Q: What does SevenNet-0 (machine-learned potential) give for hcp silver (P6$_3$/mmc, no. 194)?
A: The lowest zone-centre optic mode frequency (negative when imaginary) is 59.09 cm^-1.